Simulation summary

Task: estimate the HISS result for H interstitial near the nitrided SiO₂–4H-SiC(11-20) interface (2.1 Å into the amorphous SiO2 from interface 1, bonded to 1 N at charge +1, bonded to 1 Si at charge -1, Fermi level at the VBM of 4H-SiC, against H2 molecules) (remark: one site in one model; its depth differs with its charge; not checked against measurements).
Answer: E^f (q = +1) -1.87 eV